Simulation summary

Within GGA-PBE, rhombohedral GaScO$_{3}$ (#155) ((0001) plane strained biaxially by +1.2%) is found to have a min. optical phonon freq. at Γ (imag. as negative) of 154.6 cm^-1.
Within MACE-MPA-0 (machine-learned potential), PbBeS2 (R-3m) is found to have an atomic volume of 18.8 Å³/atom.